When the reaction Hf(NMe2)4 → C8H23HfN4* + H* (by C-H scission; Hf(NMe2)4 = tetrakis(dimethylamido)hafnium) at a full inhibitor layer of butanethiol (bound by BuSH → C4H9* + S* + ½ H2; 2.7 per nm²) on bare tungsten(110) (1.48 nm² surface unit cell) is calculated with r2SCAN+rVV10, the QTAIM charge of the reacting W atom at the transition state is 0.30 e, the QTAIM charge of the reacting C atom at the transition state is 0.53 e and the QTAIM charge of the reacting H atom at the transition state is -0.27 e.